Simulation summary

According to r²SCAN, an O atom (bonded to 2 In and 1 Ga at 1.83 to 2.14 Å) in low-density a-InGaZnO4 (ρ = 5.24 g/cm³) (sample 4, generated by quenching, no defect introduced) (remark: such values missed their lab check; a learned potential made the glass) has a ¹⁷O NMR quadrupolar coupling parameter C_Q of 5.32 MHz and an EFG asymmetry parameter η of 0.31.